Ta2AlC (P63/mmc), Fe on C's site / r²SCAN / magnetic moment of Fe: 0 μB / relaxation volume: 14.6 Å³ / shortest Fe-Ta distance: 2.27 Å
BAs (No. 216), Fe on B's site at the coherent twin boundary on (111), a rotation twin, charge 0 / r²SCAN / magnetic moment of Fe (on the site nearest the fault plane): 1.01 μB / magnetic moment of Fe (far from the fault): 1.00 μB
Ti2N (No. 136), vacancy-assisted Fe migration, on Ti's site, paired with a vacancy of Ti / RPBE on r2SCAN geometries / magnetic moment of Fe (in the lowest state): 1.76 μB